Computed values

- As3N5 [C2/c], at 15 GPa: DFT-PBEsol volume per atom 11.7 A^3/atom
- BaCoCu2 [R-3m]: DFT-PBEsol net spin moment 0.24 μ_B/atom
- NbCu7 [Fm-3m, No. 225], under biaxial strain of +1.6% in the (001) plane: OFR2 (remark: doubtful) DOS within ~0.2 eV of EF 0.560 states/eV per atom, max. atomic spin moment ms 0.925 μB
- Ti3Co13 [P-6m2, No. 187], pressurized to 8 GPa: DFT-r2SCAN (remark: doubtful) lattice constant a 4.973 Å, cell length c 8.211 Å, ρ_calc 8.590 g cm⁻³, mean nearest-neighbour distance 2.422 Å, shortest bond length from Ti to its first coordination sphere 2.424 Å, longest Ti bond length in the first coordination shell 2.644 Å
- HfZrS2Te2, 2D slab, ΔL/L0 = +1.5% along the in-plane direction orthogonal to a shortest lattice vector, other dimensions clamped: DFT-PBEsol strain energy 1.641 meV/atom, σ2D (uniaxial, tensile positive) 0.957 N/m
- NbGeAs [P4/nmm, No. 129]: LAK E_form -0.41 eV atom⁻¹
- AuCuIn2 [P-6m2, No. 187]: DFT-PBEsol wavenumber of the lowest-lying optical phonon at the Brillouin zone centre (negative if imaginary) 53.70 1/cm
- RbK4CuAs2 [R-3m, No. 166], lattice fixed to that of RbK4CuSb2: PET-MAD-S 1.6 (machine-learned potential) elastic stiffness c44 5.14 GPa, ν (Hill average) 0.259, isotropic aggregate VP 2.644 km/s, S-wave velocity of the polycrystalline material 1.508 km/s, Debye temperature ΘD from the average sound velocity 151.2 K